Calculated properties

Crystal, Space group, System, Theory, Computed band-gap energy [eV]
ZrCuInBi, P4/nmm, "(001) plane strained biaxially by +2%, remaining dimensions unchanged", DFT-PBE, 0.0